First-principles data

compound  space group  case  theory  remark  relative energy vs. Immm ordering [meV per atom]
Y2S2Se  #12  -  SCAN  doubtful: it includes the strain energy of another functional's geometry  23.51
Sc3Sb2Te  #15  -  SCAN+rVV10  doubtful: it includes the strain energy of another functional's geometry  0.013
ordered HfSn0.5Ge0.5O4  #44  -  DFT (PBEsol)  -  27.90
SrBa2O3  #12  C2/m ordering  rigid-ion Morse (force field)  -  -3.472
CaMg2S3  C2/c  -  optB88-vdW  doubtful: it includes the strain energy of another functional's geometry  -1.545
Li2RuO3 (lithium ruthenate)  #12  -  SOGGA11  doubtful: it includes the strain energy of another functional's geometry  -37.72
Na2GaI3  C2/m  C2/m order  HSE06 hybrid DFT  -  1.596
MgCaSr2Cl8  #65  -  DFT (PBEsol)  -  -2.071
Au2SrBa3O  #1  -  DFT (PBEsol)  doubtful  8.942
Au3Ba6Sb2As  #12  C2/m ordering  r2SCAN meta-GGA  -  0.099
V2HfC2  #5  -  RPA@r2SCAN  -  126.1
Al3P2As  #15  -  LAK  doubtful: it includes the strain energy of another functional's geometry  1.698
Sr2CdO3  #15  -  r2SCAN meta-GGA  -  0.982